{"formula": "free-standing ZrO2 slab (parent phase: polar orthorhombic Pca21, orientation: (010), cation layers: 6)", "case": "polar axis c, 2×1 cell, bare, doped with 2 N for O and 1 O vacancy per 54 Å² cell, dopants in the outermost cation layer", "xc": "r2SCAN+rVV10", "remark": "not checked against measurements", "mean change on doping in the bond vectors of cation layer 1 (counted from the face near the dopants) [Å]": 0.46, "mean change on doping in the bond vectors of cation layer 2 (counted from the face near the dopants) [Å]": 0.35, "mean change on doping in the bond vectors of cation layer 3 (counted from the face near the dopants) [Å]": 0.40, "mean change on doping in the bond vectors of cation layer 4 (counted from the face near the dopants) [Å]": 0.26, "mean change on doping in the bond vectors of cation layer 5 (counted from the face near the dopants) [Å]": 0.08, "mean change on doping in the bond vectors of cation layer 6 (counted from the face near the dopants) [Å]": 0.03}
{"formula": "substrate-free Hf0.5Zr0.5O2 film 6 cation layers thick, cut parallel to the (-111) plane of the monoclinic P21/c crystal", "case": "Hf and Zr in alternate planes, bare, doped with 1 La for Hf and 1 interstitial H per 44 Å² cell, dopants in the second cation layer", "xc": "r2SCAN+rVV10", "remark": "not checked against measurements", "mean change on doping in the bond vectors of cation layer 1 (counted from the face near the dopants) [Å]": 0.10, "mean change on doping in the bond vectors of cation layer 2 (counted from the face near the dopants) [Å]": 0.25, "mean change on doping in the bond vectors of cation layer 3 (counted from the face near the dopants) [Å]": 0.12, "mean change on doping in the bond vectors of cation layer 4 (counted from the face near the dopants) [Å]": 0.03, "mean change on doping in the bond vectors of cation layer 5 (counted from the face near the dopants) [Å]": 0.01, "mean change on doping in the bond vectors of cation layer 6 (counted from the face near the dopants) [Å]": 0.00}
{"formula": "T-phase (P42/nmc) HfO2 (101) film with 6 layers of metal ions and vacuum on both sides", "case": "indexed on a 3.6 × 3.6 × 5.2 Å cell, bare, doped with 1 Zr for Hf per 45 Å² cell, dopants in the second cation layer", "xc": "r2SCAN+rVV10", "remark": "not checked against measurements; the doped film is only metastable", "mean change on doping in the bond vectors of cation layer 1 (counted from the face near the dopants) [Å]": 0.01, "mean change on doping in the bond vectors of cation layer 2 (counted from the face near the dopants) [Å]": 0.01, "mean change on doping in the bond vectors of cation layer 3 (counted from the face near the dopants) [Å]": 0.01, "mean change on doping in the bond vectors of cation layer 4 (counted from the face near the dopants) [Å]": 0.01, "mean change on doping in the bond vectors of cation layer 5 (counted from the face near the dopants) [Å]": 0.01, "mean change on doping in the bond vectors of cation layer 6 (counted from the face near the dopants) [Å]": 0.01}